Calculated properties

AlHg₂CuSe₄ (Cm, monoclinic), -1% uniaxial strain along [001] by M06-HF → theoretical band gap 5.69 eV
C22H24S2 (P-1) by HSE06+D3 → maximum first-shell H–neighbour separation r_max 1.096 Å
Co₂S (Cmcm, orthorhombic), +3% shear strain between [001] and [100] by LDA → near-Fermi-level density of states (DOS, window half-width ≈ 0.2 eV) 0.978 states/eV per atom
Ir₃CeB (Pm3̄m, cubic), -2.4% biaxial strain in the (001) plane by PBEsol → density ρ 16.50 g/cc, average nearest-neighbour interatomic distance 2.250 Å, minimum distance from B to its nearest neighbors 2.060 Å, maximum first-shell B–neighbour separation r_max 2.157 Å, lattice strain Δd/d0 of the (001) planes 2.188 %
Cd₆BeS₇ (R3, rhombohedral) by GLLB-SC → electron band mass 0.19 m₀
AlBa₂GeP (P2₁/m, monoclinic), on the lattice of Ba2AlSnP by r2SCAN → compression modulus 22 GPa
CsRbLi2Br4 (Imm2), +1.2% shear strain between [100] and [010] by r2SCAN+D3(BJ) (remark: doubtful) → orientationally averaged effective hole mass (harmonic average) 1.320 m₀
Li₄BaAs₂ (R3̄m, rhombohedral) by SCAN+rVV10 → atomic volume 20.3 A^3/atom